crystal  space group  system  method  remark  result
4H-SiC  -  Mg_Si-C_i complex, Si_k site, net magnetic moment 1 μB when the charge is -1 and 0 μB when it is -2  DD-r²SCAN  -  offset ΔQ of the potential energy curve minima for charge states -1 and -2 0.86 amu^½ Å; max. atomic displacement, -1/-2 0.08 Å
Zn4SeS3  P-43m  K on Zn's site, an ordered alloy  r2SCAN  -  number of unpaired electrons in the 0 charge state 1; number of unpaired electrons in the -1 charge state 0.0
Ge(111), with one H on each top Ge atom  -  etch step (*Ge)GeI3 + H(g) → *Ge• + GeHI3(g) (H• breaking the last Ge-Ge back bond), 1.25 nm² cell  rev-vdW-DF2//r²SCAN+rVV10  not checked against measurements; other bonds change too  reaction energy ΔEr (free reactants → free products) -0.60 eV; ΔE (separated reactants → adsorbed products) -1.12 eV; E_des of the gaseous product 0.52 eV
PH3 on the (101) surface of α-cristobalite SiO2 carrying 4.9 NH2 groups per nm²  -  coverage 0.61 × 10¹⁴ cm⁻², molecular state  r²SCAN+rVV10  the surface is metastable, as it has a lower form  d_min(P_ads···H_surf), nonbonded 2.73 Å; largest-magnitude change in P-H bond length on adsorption (signed) -0.005 Å
surface reaction SiH2I2* → SiH2I* + I* on CsCl-type RuSi (110), Ru/Si-terminated, carrying 5.1 I per nm² beforehand  -  supercell area of 0.97 nm²  optB88-vdW//rev-vdW-DF2  the same calculation in rev-vdW-DF2 missed its lab check on clean surfaces' barriers; the barrier may be too low, as DFT didn't follow the whole path  activation energy from the adsorbed reactant 0.80 eV; reverse Ea relative to isolated adsorbed products 1.08 eV; apparent activation energy relative to the gas-phase reactant 0.20 eV
rhombohedral Bi2Se3  -  Ge_Se, at the 6c position, 3 × Bi at ⟨d⟩ = 2.85 Å  r²SCAN+rVV10 with HSE06 band edges  spin-orbit coupling matters here, and is left out; this method missed its lab check  transition level (4+/3+) above Ev 0.44 eV; transition level (4+/3+) below Ec 0.37 eV
perovskite BaZrO3 with 1 Sc for Zr and 1 F for O in 8 formula units  -  lowest arrangement found, stress-free, space group Pm, pseudocubic axes a ≤ b ≤ c, single domain at 0 K and fixed strain  LDA  not checked against measurements; the cell is polar, so this may be a frozen ferroelectric's response  εr along b between E = −1 and +1 MV/cm 45.6; polarization change ΔP along b under a field of 1 MV/cm applied in the stiffer sense 3.94 μC/cm²; energy-storage density W at E = 1 MV/cm (E ∥ b, stiffer polarity) 1.96 J/cm³; induced dipole moment per unit volume at 1 MV/cm along the dielectrically softer sense of b 3.96 μC/cm²; energy stored per unit volume in a 1 MV/cm field along the softer of the ±b directions 1.97 J/cm³
CCHCHCHCCHCHC(ads) → CHCHCCHCHCHC(ads) + C(ads) on Pt(111)  -  -  r²SCAN+rVV10//rev-vdW-DF2  not checked against measurements  reaction energy at infinite separation of the adsorbed species -0.45 eV
a-HfO2 on a-InGaZn4O7  -  O atom (bonded to 1 H at 0.97 Å and 2 Hf at 2.24 to 2.31 Å; bonded to the added H; 0.3 Å into the amorphous HfO2 from the interface) at an O vacancy with added 2 H (charge +4; 0.5 Å into the amorphous InGaZn4O7 from the interface) in a stack  r²SCAN ΔSCF on HSE06 geometries  atoms' shifts narrowly missed their lab check; one small model of the interface; includes a wider rearrangement of the stack; an unsure alignment; atoms move off their sites; the passivant doesn't stay bonded at the defect; the defect has rebonded away from its first site  O 1s core-electron binding energy shift (ΔCEBE), zeroed at the interior average of the amorphous HfO2 film without the defect 2.40 eV
clean (2 × 1) Si(001) surface  -  band of the antisymmetric N-H stretch of NH2 bonded to Ge (one mode per cell) at the reacting site after the step NH3(g) → NH2* + H* (at neighbouring atoms of two dimers in one row (bare Ge and bare Ge)), 2.4 nm² surface cell  rev-vdW-DF2  the product may have lower forms  bond length averaged over the stretching bonds 1.025 Å
AlSb (F-43m) with Si on 6.25% of the Sb sites (1.1×10²¹ cm⁻³)  -  periodic array of neutral dopants, at the undoped r2SCAN+rVV10 lattice, no spin-orbit coupling  TASK on r²SCAN geometries  not checked against measurements  carrier group velocity at the Fermi surface divided by that of the pristine host band, corrected for the array's zone folding 1; Bloch character of the unfolded band at the Fermi energy 96 %; Si character of the band at the Fermi surface 5.0 %; contribution of the replaced host atom to the band at the Fermi surface before doping 5.4 %
Al0.67Sc0.33N in the zinc blende structure with zinc occupying 2.08% of the cation sites and oxygen 2.08% of the anion sites  -  relaxed lattice parameters and positions (zero stress), one Al31Sc16ZnN47O SQS, no configurational averaging  r²SCAN+rVV10  not checked against measurements  cell length a 4.534 Å